When CuZnO2 (space group P3m1) is calculated with PBEsol, the volume is 11 Å³/atom.
We ran r²SCAN on TaNiSi (space group F-43m) (remark: without LO-TO splitting) and found that its ω_max(Γ) is 306 cm-1.
We ran PBEsol on ZnP2O6 (space group Cc) (+2% uniaxial strain along [100], other dimensions held) and found that its electron band mass is 0.52 mₑ.
When TiNiAl₂ (space group Pmc2₁) ((100) biaxial strain, ε = +2%) is calculated with PBEsol (remark: doubtful), the d_max from Al to its first coordination shell is 2.999 Å.
We ran r²SCAN on ScVMnOs (space group F4̄3m) (remark: doubtful) and found that its density of states N(E) averaged over approximately E_F ± 0.2 eV is 0.718 states/eV per atom, its mean Fermi velocity ⟨v_F⟩ is 4.330 10⁵ m/s, its spin polarization near E_F is -34.42 % and its highest spin moment of any atom is 3.356 Bohr magnetons.
When TaP (tantalum phosphide) (space group P6̄m2) is calculated with SCAN, the volume is 16 Å³/atom.
We ran PBEsol on FeCo2Ni4Au (space group Pmm2) (+2% biaxial strain in the (100) plane) and found that its length of lattice vector a is 3.493 Å, its unit-cell edge length b is 3.672 Å, its c-axis length is 7.168 Å, its theoretical density is 10.93 g cm⁻³, its mean NN distance is 2.456 Å and its shortest center-to-vertex distance in the Ni coordination polyhedron is 2.419 Å.
When SnZn3Hf4O12 (space group Im-3) (+1.6% uniaxial strain along [110]) is calculated with PET-OMat-S (machine-learned potential), the E_strain is 1.856 meV atom⁻¹ and the uniaxial stress (+ tensile, − compressive) is 3.053 GPa.
When IrCo2NiSi8 (space group C2/m) is calculated with r²SCAN, the formation energy from the elements is -0.4 eV per atom.
We ran PET-OMat-S (machine-learned potential) on Ga5As4Sb (space group R3m) (-2.4% uniaxial strain along [0001]) and found that its volume is 25 Å³/atom.
We ran PBE on ScAlN2 (space group P3m1) (on the lattice of GaAlN2) (remark: without LO-TO splitting) and found that its ω_max(Γ) is 763 cm-1.
We ran PET-OMat-S (machine-learned potential) on AgAu3 (space group Pm-3m) (on the lattice of CuAu3) and found that its longitudinal sound velocity v_l (polycrystalline) is 3.640 km/s, its isotropic aggregate V_S is 1.327 km/s and its Debye temperature (elastic) is 176.3 K.
When ordered GaSb₀.₇₅P₀.₂₅ (space group P4̄3m) ((001)-plane biaxial strain: +1%, cell clamped out of plane) is calculated with PET-OMat-S (machine-learned potential), the E_strain is 1.960 meV atom⁻¹ and the average in-plane stress (tensile positive) is 1.092 GPa.
We ran GLLB-SC on ordered Sn₀.₁Si₀.₄Ge₀.₅ (space group I4̄) (under uniaxial strain of +1% in the [001] direction) and found that its electron band mass is 0.27 mₑ.
When IrCuAl₂ (space group P3m1) is calculated with PBEsol, the volume is 14 Å³/atom.
When TiMoSi₂ (space group Pmmm) is calculated with WC, the density of states N(E) averaged over approximately E_F ± 0.2 eV is 0.511 states/eV per atom and the mean Fermi velocity ⟨v_F⟩ is 5.057 10⁵ m/s.
When HfNbN₂ (space group C2/m) is calculated with WC, the density of states N(E) averaged over approximately E_F ± 0.2 eV is 0.226 states/eV per atom.
When YGa₅N₆ (space group Cm) is calculated with PBE0@PBE, the theoretical E_g^dir is 3.650 eV.
When SnSiO4 (space group F-43m) is calculated with SCAN, the electron band mass is 0.51 mₑ.
We ran PBE on a sheet of In6TeSe3S2 (remark: doubtful) and found that its E_vac − E_CBM is 4.6 eV.
We ran PBEsol on cubic ZrO2 (space group Fm-3m) (at 2.5 GPa) and found that its hole effective mass (harmonic mean over directions) is 0.701 mₑ.
When Sr4Al2TaNbO12 (space group I4/mmm) is calculated with r²SCAN+rVV10, the formation energy from the elements is -3.3 eV per atom.
We ran SevenNet-l3i5 (machine-learned potential) on LuInGa2O6 (space group Cm) and found that its formation energy from the elements is -2.1 eV per atom.
When ordered Ga₀.₅Al₀.₅As₀.₅Sb₀.₅ (space group Pmm2) (at the lattice parameters of GaAlPSb) is calculated with PBEsol (remark: without LO-TO splitting), the ω_max(Γ) is 365 cm-1.